r2SCAN ΔSCF on r2SCAN+rVV10 geometries gives a surface Zn atom (bonded to 3 O, and to O of the adsorbate; 1.1 Å below the adsorbate-free surface's top heavy atom; one of 2 alike) beside the adsorbed product of the step OH* + AcOH → OAc* + H2O on hydroxylated (0001) slab of wurtzite ZnO (bridging OH: 5.6 nm⁻²) (adsorbed at a surface density of 0.92 × 10¹⁴ per cm²) (remark: the slab has an unscreened polarization field; the slab's own field lowers the top's lines by roughly 0.2 eV against the substrate's; the product may have lower forms) a core-level Zn 2p3/2 binding-energy shift (relative to the substrate's own line) of 0.29 eV and an initial-state part of the Zn 2p3/2 shift (relative to the substrate's own line) of -0.06 eV.